DFT results

formula & case & theory & remark & result \\
\hline
Ru(0001) (clean surface) & reaction AlMe3 → C3H8Al* + H* (by C-H scission; AlMe3 = trimethylaluminium) at a full inhibitor layer of acetic acid (bound by AcOH → C2H3O2* + ½ H2; 7.6 per nm²), less one molecule per cell,, supercell area of 1.57 nm² & r2SCAN+rVV10 & not checked against measurements; the inhibitors move aside, over an unknown barrier & reaction energy to the adsorbed products, relative to the separated reactants -1.17 eV \\
hydroxylated monoclinic ZrO2(-111), with 4.5 bridging OH per nm² & reaction O-H* + MoO2Cl2 → O-MoOCl2(OH)*, 1.33 nm² cell & optB88-vdW//r2SCAN+rVV10 & not checked against measurements & reaction energy to the adsorbed products, relative to the separated reactants -2.31 eV \\
dissociation of adsorbed CHCHCHC into CCHCHC* and H* on Al-terminated θ-CuAl₂(001) & - & rev-vdW-DF2 & not checked against measurements & surface reaction energy ΔE, each adsorbate in its own cell 0.59 eV \\
the reaction Mo(PF)F* → MoF* + PF* on Mo(110) & - & rev-vdW-DF2 & this method puts whole depositions too far uphill & surface reaction energy ΔE, each adsorbate in its own cell 0.15 eV \\
reaction cyclo[CH(Si)CHCHCHCH]* → (Cp)* + Si* on Si-terminated TaSi2(10-12) & - & r2SCAN+rVV10//rev-vdW-DF2 & not checked against measurements & surface reaction energy ΔE, each adsorbate in its own cell 0.28 eV \\
4H-SiC(0001̄) that is otherwise covered with H & reaction SiH2(g) → SiH2* (addition to dangling bonds; the Si atom bridges the two sites) at two neighbouring top atoms (bare C and bare C), surface supercell of 0.98 nm² & r2SCAN+rVV10 & not checked against measurements; a structure isn't fully relaxed & energy of the product relative to the separated reactants -5.15 eV \\
dissociation of adsorbed SiCl₃F into SiCl₂F* and Cl* on Si-terminated C54 TiSi₂(111) & - & optB88-vdW//rev-vdW-DF2 & not checked against measurements & surface reaction energy ΔE, each adsorbate in its own cell -0.53 eV \\
the reaction cyclo[CH(SiH3)CHCHCHCH]* → (Cp)* + SiH3* on Si-terminated tetragonal MoSi2(112) & - & optB88-vdW//rev-vdW-DF2 & not checked against measurements; the surface itself rearranges & surface reaction energy ΔE, each adsorbate in its own cell -0.13 eV \\
decomposition of adsorbed Ir(CH₃CH(CH₂)CH₃)(CO)₃ to adsorbed Ir(CO)₃ and CH₃CH(CH₂)CH₃ species on the Al/Ir-terminated (110) surface of IrAl & - & rev-vdW-DF2 & this method puts whole depositions too far uphill & surface reaction energy ΔE, each adsorbate in its own cell -0.13 eV \\
the reaction HCOOH* → HCO* + OH* on Rh(111) precovered with 3.0 CH2CHCH2 per nm² & 1.01 nm² cell & r2SCAN+rVV10//rev-vdW-DF2 & not checked against measurements; the slab's lower magnetic state isn't used & surface reaction energy ΔE, each adsorbate in its own cell -0.41 eV \\
amorphous SiO₂ with 4.1 OH/nm² & reaction [C2H3O2]* + Ru(PhEt)(Et-chd) → [C2H3O2]Ru(PhEt)* + Et-chd (Ru(PhEt)(Et-chd) = (1-ethyl-1,4-cyclohexadiene)(ethylbenzene)ruthenium) at a full inhibitor layer of acetic acid (bound by AcOH + OH* → C2H3O2* + H2O; 3.4 per nm²), less one molecule per cell,, supercell area of 1.45 nm² & r2SCAN+rVV10 & not checked against measurements; one patch of a glass that a learned potential made; the slab has a lower form & net reaction energy with reactants and products at infinite separation 2.33 eV \\
silicon (100) surface, 2×1 dimer reconstruction, with one chlorine atom on each dimer atom & reaction Ru(dmbd)(CO)3 → Ru(dmbd)(CO)2* + CO (Ru(dmbd)(CO)3 = tricarbonyl(2,3-dimethylbutadiene)ruthenium), supercell area of 1.18 nm² & r2SCAN+rVV10 & not checked against measurements & reaction energy to the adsorbed products, relative to the separated reactants 1.13 eV; net reaction energy with reactants and products at infinite separation 1.31 eV; desorption energy of the gaseous by-product 0.17 eV \\
reaction of adsorbed SiH₄ with adsorbed Cl to form adsorbed SiH₃ and adsorbed HCl on the (110) surface of CsCl-structured RuSi terminated by both Ru and Si & - & RPBE//rev-vdW-DF2 & not checked against measurements & surface reaction energy ΔE, each adsorbate in its own cell 0.62 eV \\
the reaction CHCCCHCHC* → CCHCHC* + CHC* on Ir(211) & - & RPBE//rev-vdW-DF2 & not checked against measurements & surface reaction energy ΔE, each adsorbate in its own cell -0.37 eV \\
otherwise clean Si(001)-(2×1) surface & reaction SiH2* → SiH* + H* (decomposition of an adsorbed fragment; the group's H moves to a surface Si atom that is bonded to its site) bridging neighbouring atoms of two dimers in one row (Ge and Ge), surface supercell of 2.36 nm² & RPBE//r2SCAN+rVV10 & not checked against measurements & ΔE_r (product at best site found) -0.54 eV \\
Si(CH₃)(CHCH₂)(ads) → SiCHCH₂(ads) + CH₃(ads) on Cu(111) & - & optB88-vdW//rev-vdW-DF2 & not checked against measurements & surface reaction energy ΔE, each adsorbate in its own cell 0.90 eV \\
W(110) (clean surface) & reaction C5H13O2Si* → C3H7* + C2H6O2Si* at a full inhibitor layer of trimethoxy(propyl)silane (bound by Si(nPr)(OMe)3 → SiC5H13O2* + CH2O* + ½ H2; 2.0 per nm²), supercell area of 1.48 nm² & rev-vdW-DF2//r2SCAN+rVV10 & r2SCAN+rVV10 missed its lab check on layers' densities and losses; the products may lie far above their lowest places & ΔE_rxn to the adsorbed products 1.08 eV \\
N₂(ads) → 2 N(ads) on Co(0001) & - & r2SCAN+rVV10//rev-vdW-DF2 & not checked against measurements & surface reaction energy ΔE, each adsorbate in its own cell 0.26 eV \\
elementary step AlHI₂* → AlI₂* + H* at the Al/Sc-terminated (111) surface of Al₃Sc & - & optB88-vdW//rev-vdW-DF2 & this method puts whole depositions too far uphill & surface reaction energy ΔE, each adsorbate in its own cell -0.14 eV \\
reaction HCN* → CN* + H* on Si-terminated ZrSi2(021) (axes c < a < b) & - & rev-vdW-DF2 & not checked against measurements & surface reaction energy ΔE, each adsorbate in its own cell -0.09 eV \\
elementary step CH₃CH₂CH₂CH₂* → CH₃CH₂CH₂CH* + H* on the Al-terminated (110) surface of γ-TiAl & - & optB88-vdW//rev-vdW-DF2 & not checked against measurements & surface reaction energy ΔE, each adsorbate in its own cell -0.43 eV \\
the reaction MoO(NH)Cl3* → MoONCl3* + H* on Mo/N-terminated β-Mo2N(001) & - & rev-vdW-DF2 & this method puts whole depositions too far uphill & surface reaction energy ΔE, each adsorbate in its own cell 0.56 eV \\
Al(N(CH₃)₂)3F* decomposition to Al(N(CH₃)₂)3* + F* on the Al termination of RuAl(100) & - & RPBE//rev-vdW-DF2 & this method puts whole depositions too far uphill & surface reaction energy ΔE, each adsorbate in its own cell -0.08 eV \\
amorphous HfO₂ with 6.7 OH/nm² & reaction [C2H5S]* + Hf(NMe2)4 → NMe2* + [C2H5S]Hf(NMe2)3 (Hf(NMe2)4 = tetrakis(dimethylamido)hafnium) at a full inhibitor layer of ethanethiol (bound by EtSH + OH* → C2H5S* + H2O; 3.3 per nm²), less one molecule per cell,, supercell area of 1.19 nm² & r2SCAN+rVV10 & not checked against measurements; one patch of a glass that a learned potential made; the separated products may be too high & net reaction energy with reactants and products at infinite separation 0.27 eV \\